Q: What does GGA-PBE give for a neutral F interstitial in CaF2 (I4/mmm) (under +1.5% of biaxial strain in the (001) plane, 24-atom cell)?
A: The net spin moment of the cell is 1 μB and the largest spin moment on one atom is 0.456 μB.

Q: What does GGA-PBE give for the Mn_Sc defect in half-Heusler ScAuSn (sublattice concentration 1/8) (remark: doubtful: the moment doesn't fit the electron count, so bands are partly filled on this k-mesh)?
A: The net spin moment of the cell is 4.222 μB and the largest spin moment on one atom is 4.160 μB.

Q: What does RPBE give for the V_P⁰ defect (next to 1 Al, 1 Ga and 2 In) in InGaAlP₃ (Cm) (36-atom host supercell) (remark: doubtful)?
A: The net spin moment of the cell is 0.444 μB and the largest spin moment on one atom is 0.063 μB.

Task: estimate the r²SCAN result for the Cu_Zn defect (site 1 of 2) in zinc oxide (P6₃mc) (with 6.25% copper).
Answer: net spin moment of the cell 0.999 μB and largest spin moment on one atom 0.613 μB

Task: estimate the rVV10 result for N substituting for O (site 1 of 3) in GeSi3O8 (Cmmm) (1 in 16).
Answer: net spin moment of the cell 1 μB and largest spin moment on one atom 0.543 μB

Task: estimate the LDA result for a neutral H interstitial in Hf3TiO8 (I-42m) (24-atom cell).
Answer: net spin moment of the cell 1 μB and largest spin moment on one atom 0.527 μB

Task: estimate the GGA-PBE result for the S_N defect (site 1 of 8) in ordered Ge₀.₅Si₂.₅N₄ (Pm) (sublattice concentration 1/16).
Answer: net spin moment of the cell 1 μB and largest spin moment on one atom 0.307 μB

Task: estimate the TPSS result for the V_Si⁰ defect in willemite-II silicon nitride (I-43d) (28-atom host supercell).
Answer: net spin moment of the cell 4 μB and largest spin moment on one atom 0.463 μB

Q: What does SCAN give for the V_Ga⁰ defect (site 2 of 2) in ordered Ga₀.₅Al₀.₅N (P3m1) (32-atom host supercell)?
A: The net spin moment of the cell is 3 μB and the largest spin moment on one atom is 0.283 μB.

Q: What does GGA-PBEsol give for the N_O defect (site 2 of 4) in yttrium tantalate (P2₁) (sublattice concentration 1/16)?
A: The net spin moment of the cell is 1 μB and the largest spin moment on one atom is 0.729 μB.

Task: estimate the PBE+D3 result for the Al_Ge defect in hexagonal germania (with 11.1% aluminum).
Answer: net spin moment of the cell 1 μB and largest spin moment on one atom 0.256 μB

Task: estimate the GGA-PBEsol result for the V_Na⁰ defect (site 1 of 2) in ordered K₀.₂Na₀.₈Cl (Immm) (30-atom host supercell) (remark: doubtful: the moment doesn't fit the electron count, so bands are partly filled on this k-mesh).
Answer: net spin moment of the cell 0.881 μB and largest spin moment on one atom 0.085 μB

Q: What does r2SCAN+D3(BJ) give for the V_Al⁰ defect (next to 2 Cl and 4 Se) in ordered AlSeCl₀.₅Br₀.₅ (Pmm2) (-1.2% biaxial epitaxial strain on (001) (ordered-phase indexing), 24-atom simulation cell)?
A: The net spin moment of the cell is 1 μB and the largest spin moment on one atom is 0.197 μB.

Task: estimate the r²SCAN result for the Ba_Y defect (site 1 of 3) in Y₃ScO₆ (R3) (sublattice concentration 1/9).
Answer: net spin moment of the cell 1 μB and largest spin moment on one atom 0.201 μB

Task: estimate the r2SCAN+rVV10 result for the V_B⁰ defect (3-fold site) in B₂CSe (R3m) (28-atom host supercell).
Answer: net spin moment of the cell 1 μB and largest spin moment on one atom 0.170 μB

Q: What does optB88-vdW give for the Na_As⁰ defect in sodium arsenide (P6₃/mmc) (24-atom host supercell) (remark: doubtful)?
A: The net spin moment of the cell is 0.221 μB and the largest spin moment on one atom is 0.035 μB.

Task: estimate the GGA-PBEsol result for the V_Si⁰ defect in ordered Ge₁.₅Si₁.₅N₄ (P-6) (42-atom host supercell).
Answer: net spin moment of the cell 4 μB and largest spin moment on one atom 0.649 μB

Q: What does GGA-PBEsol give for the V_Al⁰ defect (site 1 of 2) in ordered Ga₀.₂Al₀.₈P (Imm2) (30-atom host supercell) (remark: doubtful: the moment doesn't fit the electron count, so bands are partly filled on this k-mesh)?
A: The net spin moment of the cell is 1.209 μB and the largest spin moment on one atom is 0.149 μB.

Q: What does LDA+U give for Cl substituting for O (4-fold site) in SrPbTi2O6 (P4mm) (16.7% Cl)?
A: The net spin moment of the cell is 1 μB and the largest spin moment on one atom is 0.874 μB.

Q: What does HSEsol give for the Au_Zn defect in ordered Mg₀.₅Zn₀.₅Te (P-4m2) (sublattice concentration 1/8) (remark: doubtful)?
A: The net spin moment of the cell is 1 μB.

Q: What does rSCAN give for the V_Ga⁰ defect (site 4 of 5) in InGa₅P₆ (P1) (24-atom host supercell) (remark: doubtful)?
A: The net spin moment of the cell is 0.447 μB and the largest spin moment on one atom is 0.091 μB.

Q: What does GGA-PBEsol give for the Ga_Sn defect in CFTS (Fmm2) (sublattice concentration 1/4) (remark: doubtful)?
A: The net spin moment of the cell is 0.114 μB and the largest spin moment on one atom is 2.921 μB.

Q: What does GGA-PBE give for the V_Mg⁰ defect (site 3 of 3) in Mg₃CdZn₂O₆ (P3m1) (36-atom host supercell)?
A: The net spin moment of the cell is 1.993 μB and the largest spin moment on one atom is 0.280 μB.

Task: estimate the r²SCAN result for the N_O defect in ordered Mg₀.₂₅Zn₀.₇₅O (I222) (biaxial ε_∥ = -1.5% on (100), doping level 1/16).
Answer: net spin moment of the cell 1 μB and largest spin moment on one atom 0.525 μB